[PBE] quartz (SiO2) (space group P3221), (0001) facet, 7.3 Å thick film (remark: doubtful: it includes the strain energy of another functional's geometry): γ_surf = 2.29 J/m²; vs experiment: SiO2 (quartz, P3121): mean surface energy = 0.78 J/m² (powder)
[PBEsol] cubic BAs, (110) facet, 5.1 Å thick film (remark: doubtful: it includes the strain energy of another functional's geometry): γ_surf = 1.69 J/m²
[SevenNet-l3i5 (machine-learned potential)] NbC (space group F-43m), (110) facet, 8.6 Å thick film: γ_surf = 1.66 J/m²; vs experiment: NbC (Fm-3m): mean surface energy = 2.35 J/m²
[WC] Bi4PO4Cl (space group C2/m), (010) facet, 5.8 Å thick film (remark: doubtful: it includes the strain energy of another functional's geometry): γ_surf = 0.74 J/m²